DFT results

Task: estimate the HSE06 (partly with r2SCAN force constants) + T-matrix result for an As_N center in wurtzite aluminum nitride (uncharged) (remark: not checked against measurements).
Answer: lowest resonant phonon-scattering frequency, sharp or broad, from the scattering phase shifts 4.0 THz

Q: What does PBEsol (partly with r2SCAN force constants) + T-matrix give for a Hf_Ga center in alpha-gallium oxide (in the q = +1 charge state) (remark: not checked against measurements; the defect's scattering is probably a little low; a charged defect's resonance can depend on the cell's size)?
A: The lowest resonant phonon-scattering frequency, sharp or broad, from the scattering phase shifts is 3.0 THz.